{"compound": "Sr2Ca2NiCo3", "space_group": "Pmm2", "system": "superlattice, 1/1 stacking", "method": "PBEsol", "mean bond length at the Sr site for 7-fold coordination [Å]": 3.141}